Compound  Symmetry  Case  Method  Remark  Result
alpha-germanium selenide  -  atomically thin sheet, thickness of 3 layers  rev-vdW-DF2  doubtful  direction-averaged hole mass mh (harmonic mean) 0.232 m₀
SnSi3GeC5  C2221  -  GFN1-xTB (tight binding)  doubtful  direction-averaged hole mass mh (harmonic mean) 0.764 m₀
Hf3ZrO8  I-42m  -  DFT (PBEsol)  doubtful  direction-averaged hole mass mh (harmonic mean) 1.272 m₀
In2GaAlO6  Cm  -  DFT (r2SCAN)  doubtful  direction-averaged hole mass mh (harmonic mean) 3.550 m₀
Al7P3Sb4  C2  -  vdW-DF-cx  -  direction-averaged hole mass mh (harmonic mean) 0.291 m₀
Al4AsP3  P-43m  -  PW91+SOC  -  direction-averaged hole mass mh (harmonic mean) 0.315 m₀
AgP2BiSe6  P21  -  DFT (PBE)  -  direction-averaged hole mass mh (harmonic mean) 2.368 m₀
Sc2In2AlGa3O12  R3  -  DFT (PBE)  -  direction-averaged hole mass mh (harmonic mean) 4.856 m₀; energy of mixing ΔE_mix (reference states: ScInAl2O6 and ScInGa2O6, both in space group R3) 4.974 meV per atom
Sn2PtS2Se4  Cm  -  PBE+D3(BJ)  doubtful: the gap is so narrow that the bands may be inverted  direction-averaged hole mass mh (harmonic mean) 0.470 m₀
alpha-silicon nitride  P31c  -  DFT (PBE)  -  direction-averaged hole mass mh (harmonic mean) 1.397 m₀
MgSnPbBr6  P312  -  DFT (PBE)  -  direction-averaged hole mass mh (harmonic mean) 0.540 m₀
MnBi2Se2Te2  R-3m  -  PBE+D3(BJ)  -  direction-averaged hole mass mh (harmonic mean) 0.110 m₀; largest local magnetic moment (spin contribution) 4.270 Bohr magnetons
InBr  Cmcm  sheet, 2 layers  DFT-LDA  -  direction-averaged hole mass mh (harmonic mean) 0.167 m₀
NaLiTiCoO4  Cm  -  DFT (PBE)  doubtful: the gap is so narrow that the bands may be inverted  direction-averaged hole mass mh (harmonic mean) 2.569 m₀
GeSnSiN4  I212121  -  GLLB-SC  doubtful  direction-averaged hole mass mh (harmonic mean) 2.490 m₀
Sc2BiAlO6  R-3  -  DFT (PBE)  -  direction-averaged hole mass mh (harmonic mean) 2.506 m₀; Hill shear modulus 69.74 GPa; polycrystalline Young's modulus (Hill) 179.3 GPa; single-crystal elastic constant C11 298.9 GPa; single-crystal elastic constant C12 118.7 GPa; single-crystal elastic constant C13 61.77 GPa